{"formula": "NbRuSb(100) [F-43m]/BaHCl(001) [P4/nmm] interface", "xc": "r2SCAN+rVV10", "interface separation energy [J m-2]": 1.01, "shortest film–substrate distance [Å]": 2.69, "interface dipole potential step ΔV [eV]": 0.882}
{"formula": "Rb2PtC2(10-10) [P-3m1]/BeO(10-10) [P63mc] interface", "xc": "r2SCAN+rVV10", "interface separation energy [J m-2]": 0.245, "shortest film–substrate distance [Å]": 2.87, "interface dipole potential step ΔV [eV]": -0.533}
{"formula": "HfZrO4(101) [P-1] [baddeleyite (-101)]/CdCN2(01-12) [R-3m] interface", "xc": "r2SCAN+rVV10", "interface separation energy [J m-2]": 1.32, "shortest film–substrate distance [Å]": 2.12, "interface dipole potential step ΔV [eV]": 0.174}
{"formula": "LaMg3(111) [Fm-3m]/BN(0001) [P63/mmc] interface", "xc": "r2SCAN+rVV10", "remark": "this method failed a lab check: work of separation", "interface separation energy [J m-2]": 0.433}
{"formula": "Cmcm TiSi2(010) on Pnnm In4Se3(100), fit 2", "xc": "r2SCAN+rVV10", "remark": "this method failed a lab check: work of separation", "interface separation energy [J m-2]": 1.63}
{"formula": "InGaZnO4(11-20) [R3m]/MgF2(110) [P42/mnm] interface", "xc": "r2SCAN+rVV10", "interface separation energy [J m-2]": 0.581, "shortest film–substrate distance [Å]": 1.98, "interface dipole potential step ΔV [eV]": -0.920}
{"formula": "P4/nmm BiOBr(001) on F-43m BeTe(110), fit 2", "xc": "r2SCAN+rVV10", "interface separation energy [J m-2]": 0.213, "shortest film–substrate distance [Å]": 3.75, "interface dipole potential step ΔV [eV]": 0.00375}
{"formula": "R-3 NiTiO3(0001) on F-43m AlSb(111)B", "xc": "r2SCAN+rVV10", "interface separation energy [J m-2]": 1.67, "shortest film–substrate distance [Å]": 1.80, "interface dipole potential step ΔV [eV]": -0.914}
{"formula": "Fm-3m Rh(111) on P21/m ZrTe3(001)", "xc": "r2SCAN+rVV10", "interface separation energy [J m-2]": 1.90, "shortest film–substrate distance [Å]": 2.59, "contact potential across the interface [eV]": 0.191}
{"formula": "SrNb2O6(101) [P21/c]/CdAs2(110) [I4122] interface", "xc": "r2SCAN+rVV10", "interface separation energy [J m-2]": 0.467, "shortest film–substrate distance [Å]": 2.23, "interface dipole potential step ΔV [eV]": 0.159}
{"formula": "CrB4(100) [Pnnm]/MoB(001) [I41/amd] interface", "xc": "r2SCAN+rVV10", "interface separation energy [J m-2]": 4.53, "shortest film–substrate distance [Å]": 1.87, "contact potential across the interface [eV]": -0.793}
{"formula": "Lu(0001) [P63/mmc]/MoS2(0001) [P63/mmc] interface", "xc": "r2SCAN+rVV10", "remark": "this method failed a lab check: work of separation", "interface separation energy [J m-2]": 1.87}
{"formula": "HfO2(111) [Fm-3m]/CaSe(100) [Fm-3m] interface", "xc": "r2SCAN+rVV10", "interface separation energy [J m-2]": 0.687, "shortest film–substrate distance [Å]": 2.25, "interface dipole potential step ΔV [eV]": 0.379}
{"formula": "NbN(100) [Fm-3m]/SrSi6N8(100) [Imm2] interface", "xc": "r2SCAN+rVV10", "remark": "this method failed a lab check: work of separation", "interface separation energy [J m-2]": 1.96}
{"formula": "P4/nmm LiOH(001) on I-4 Cu2ZnSnS4(001)", "xc": "r2SCAN+rVV10", "interface separation energy [J m-2]": 0.478, "shortest film–substrate distance [Å]": 2.14, "interface dipole potential step ΔV [eV]": -2.96}
{"formula": "HoS(100) [Fm-3m]/YPt2(100) [Fd-3m] interface", "xc": "r2SCAN+rVV10", "interface separation energy [J m-2]": 2.19, "shortest film–substrate distance [Å]": 2.83, "contact potential across the interface [eV]": -2.01}
{"formula": "Na2S(110) [Fm-3m]/SnO2(100) [P42/mnm] interface", "xc": "r2SCAN+rVV10", "interface separation energy [J m-2]": 1.07, "shortest film–substrate distance [Å]": 2.13, "interface dipole potential step ΔV [eV]": -2.85}
{"formula": "GaAs(100) [F-43m]/Al2O3(100) [C2/m] interface", "xc": "r2SCAN+rVV10", "interface separation energy [J m-2]": 0.507, "shortest film–substrate distance [Å]": 2.12, "interface dipole potential step ΔV [eV]": 0.988}
{"formula": "Sc5Si3(10-11) [P63/mcm]/TaS3(10-1) [P21/m] interface", "xc": "r2SCAN+rVV10", "interface separation energy [J m-2]": 2.21, "shortest film–substrate distance [Å]": 2.13, "contact potential across the interface [eV]": -1.59}
{"formula": "NdSF(001) [P4/nmm]/MoSe2(0001) [P63/mmc] interface", "xc": "r2SCAN+rVV10", "interface separation energy [J m-2]": 0.303, "shortest film–substrate distance [Å]": 3.57, "interface dipole potential step ΔV [eV]": 0.0392}
{"formula": "P63/mmc Ti(0001) on C2/c GdNbO4(110), fit 3", "xc": "r2SCAN+rVV10", "remark": "this method failed a lab check: work of separation", "interface separation energy [J m-2]": 2.05}
{"formula": "Cmcm BaCu4S3(011) on F-43m GaAs(110)", "xc": "r2SCAN+rVV10", "interface separation energy [J m-2]": 0.866, "shortest film–substrate distance [Å]": 2.30, "interface dipole potential step ΔV [eV]": -0.216}
{"formula": "Pt2B(10-10) [P63/mmc]/AgLaOS(001) [P4/nmm] interface", "xc": "r2SCAN+rVV10", "remark": "this method failed a lab check: work of separation", "interface separation energy [J m-2]": 1.89}
{"formula": "Fd-3m PrPt2(110) on Im-3m W(110)", "xc": "r2SCAN+rVV10", "interface separation energy [J m-2]": 4.09, "shortest film–substrate distance [Å]": 2.48, "contact potential across the interface [eV]": -1.49}
{"formula": "MoP(10-11) [P-6m2]/Ru(10-10) [P63/mmc] interface", "xc": "r2SCAN+rVV10", "interface separation energy [J m-2]": 5.47, "shortest film–substrate distance [Å]": 2.25, "contact potential across the interface [eV]": -0.454}
{"formula": "R-3m Pt3Te4(0001) on Fm-3m Cu(110), fit 2", "xc": "r2SCAN+rVV10", "interface separation energy [J m-2]": 1.69, "shortest film–substrate distance [Å]": 2.57, "contact potential across the interface [eV]": 0.266}
{"formula": "RbYS2(0001) [R-3m]/MoTe2(0001) [P63/mmc] interface", "xc": "r2SCAN+rVV10", "interface separation energy [J m-2]": 0.215, "shortest film–substrate distance [Å]": 3.66, "interface dipole potential step ΔV [eV]": -2.15}
{"formula": "AgAlTe2(101) [I-42d]/AlP(110) [F-43m] interface", "xc": "r2SCAN+rVV10", "interface separation energy [J m-2]": 0.681, "shortest film–substrate distance [Å]": 2.38, "interface dipole potential step ΔV [eV]": -0.138}
{"formula": "Sb2Te3(0001) [R-3m]/CaZnF4(001) [I41/a] interface", "xc": "r2SCAN+rVV10", "interface separation energy [J m-2]": 0.263, "shortest film–substrate distance [Å]": 3.15, "interface dipole potential step ΔV [eV]": -0.0842}
{"formula": "ZrSi2(001) [Cmcm]/TiO2(100) [P42/mnm] interface", "xc": "r2SCAN+rVV10", "remark": "this method failed a lab check: work of separation", "interface separation energy [J m-2]": 1.19}
{"formula": "4H SiC(11-20)/BiGaO3(010) [Pcca] interface", "xc": "r2SCAN+rVV10", "interface separation energy [J m-2]": 1.28, "shortest film–substrate distance [Å]": 1.72, "interface dipole potential step ΔV [eV]": 2.29}
{"formula": "Si(110) [Fd-3m]/K3AuO(110) [Pm-3m] interface", "xc": "r2SCAN+rVV10", "interface separation energy [J m-2]": 0.815, "shortest film–substrate distance [Å]": 2.38, "interface dipole potential step ΔV [eV]": 3.54}